Ga7P2As5 (I-4m2), neutral P vacancy, 28-atom cell, from the pure elements by MACE-MPA-0 (machine-learned potential) → formation energy E_f 2.55 eV
Ru₂O₅ (C2/m), neutral point defect V_Ru, 28-atom cell, O-rich growth conditions by MACE-MPA-0 (machine-learned potential) → formation energy E_f 0.31 eV
LaHfNO₂ (I2₁2₁2₁), neutral point defect V_N, 30-atom supercell, referenced to the pure elements by HSE06 (remark: doubtful: it includes the strain energy of another functional's geometry) → formation energy E_f 4.74 eV
LiAg₂BiCl₆ (R3), neutral point defect Bi_Ag (site 2 of 2), 30-atom supercell, referenced to the pure elements by r2SCAN → formation energy E_f 0.89 eV